First-principles data

InGaAlAs$_3$ (space group C222$_1$, orthorhombic) by MACE-MPA-0 (machine-learned potential) -> E$_{form}$ -0.34 eV per atom